Computed values

The Si-W pair (Si_Hf–W_Hf) in monoclinic HfO2 [P2_1/c, #14] (in its lowest form at each charge) was studied in HSE06 (remark: not checked against measurements), where its relaxation volume in charge state 0 equals -3.7 Å^3.